Computed values

DFT-r2SCAN predicts that cubic YCu (Pm-3m) has a room-temperature resistivity of 19 μΩ·cm.
DFT-PBEsol predicts that NbC (P-6m2) (on the lattice of NbN) has a room-temperature resistivity of 37 μΩ·cm. As measured, unstrained NbC (Fm-3m) has a resistivity of 19 μΩ cm.
DFT-PBEsol predicts that trigonal TaMoC₂ (P-3m1) has a room-temperature resistivity of 38 μΩ·cm.
DFT-r2SCAN gives trigonal HfZrCN (P3m1) (using the HfNbCN cell parameters) a room-temperature resistivity of 21 μΩ·cm.
DFT-r2SCAN gives cubic Ta (Im-3m) (under biaxial strain of -1% in the (001) plane) a room-temperature resistivity of 14 μΩ·cm. When unstrained Ta (bcc, Im-3m) is measured, the resistivity is 12.45 μΩ cm (298 K).
DFT-r2SCAN predicts that Nb (Im-3m) has a room-temperature resistivity of 19 μΩ·cm. Measurements on it find a resistivity of 15.2 μΩ cm (bcc, 293 K).
DFT-PBEsol predicts that trigonal LaAl₂Ge₂ (P-3m1) has a room-temperature resistivity of 22 μΩ·cm.
DFT-PBEsol predicts that trigonal Nb₂WCN₂ (P3m1) (remark: doubtful) has a room-temperature resistivity of 38 μΩ·cm.
DFT-r2SCAN predicts that NaCl-type YS (under biaxial strain of -1.6% in the (001) plane) has a room-temperature resistivity of 22 μΩ·cm.
DFT-PBEsol gives RuO2 (P42/mnm) (+1.5% uniaxial strain along [110]) a room-temperature resistivity of 49 μΩ·cm. Measurements on unstrained RuO2 (P42/mnm) find a resistivity of 40 μΩ cm (298 K).
DFT-PBEsol predicts that TaVMoC2 (R3m) has a room-temperature resistivity of 31 μΩ·cm.
DFT-PBEsol predicts that bcc Li has a room-temperature resistivity of 11 μΩ·cm. Measurements on it find a resistivity of 8.55 μΩ cm (273 K, conductivity).